Simulation summary

With r²SCAN, we obtain for the hexagonal MgPdY (0001) surface in P-62m a surface energy per unit area of 1.13 J m⁻².
Calculations on KBaVO4 in Pnma with G0W0 with spin-orbit coupling yield a theoretical energy band gap of 6.68 eV.
With GGA-PBEsol, we obtain for rocksalt lanthanum monotelluride a density of 6.78 g/cm^3, a formation energy with respect to competing phases of -102 meV atom⁻¹ and a DOS(E_F) of 0.72 per eV per atom. Measurements on it find a density of 6.68 g/cm³ (cubic, theoretical density).
With r²SCAN, we obtain for orthorhombic NiSi3Th2 in Fmmm a modulus of elasticity in shear of 85 GPa and a Young modulus of 209 GPa.
With r2SCAN+rVV10, we obtain for the orthorhombic GeTe3 (0 2 1) surface in Pmm2 a surface energy per unit area of 0.22 J m⁻².
With r2SCAN+rVV10, we obtain for the (110) surface of InTeS in P21/c an E_vac − E_VBM of 5.05 eV.
With GGA-PBEsol, we obtain for CdGa2SnAs4 in I-42m a density of 5.52 g/cm^3, a formation energy with respect to competing phases of 19 meV atom⁻¹ and a DOS(E_F) of 0.00 per eV per atom.
Calculations on orthorhombic CoO6Pt3 in Cmmm with r2SCAN+U+rVV10 yield a maximum local moment m_max of 2.65 μ_B, a magnetic polarization J of 0.00 T and an energy of the lowest non-ferromagnetic order relative to the ferromagnetic state of -4 meV per magnetic atom.
With r²SCAN, we obtain for hexagonal CCaNi4 in P6/mmm a formation energy per atom of -0.11 eV per atom.
With r2SCAN+rVV10, we obtain for RuAsTe in P21/c a density of 8.52 g/cm^3, a formation energy with respect to competing phases of -50 meV atom⁻¹ and an energy of cohesion of 4.56 eV per atom. When RuAsTe (P21/c) is measured, the density is 8.58 g/cm³ (arsenopyrite type, 298 K, X-ray density).
With r²SCAN, we obtain for the orthorhombic NTi4 (0 1 0) surface in Cmmm a surface energy per unit area of 2.21 J m⁻².
Calculations on the tetragonal GeIn2Se (0 0 1) surface in I-42d with r²SCAN yield a surface energy per unit area of 0.64 J m⁻².